Computed values

A neutral Li interstitial defect (Liᵢ) in ordered Si₀.₅Sn₀.₅ [Fmmm] (48-atom cell) was studied in LDA, where its density of states within about 0.4 eV of the Fermi energy equals 0.191 states/eV per atom.